First-principles data

* AuKS(100) surface [Cmcm], 6.3 Å thick layer: GGA-PBEsol IP 4.6 eV
* HfS₃SeSn [C2/m]: r2SCAN+D3(BJ) excess enthalpy over a mechanical mixture of P3̄m1 Sn₂SeS₃ and P3̄m1 Hf₂SeS₃ 48.71 meV per atom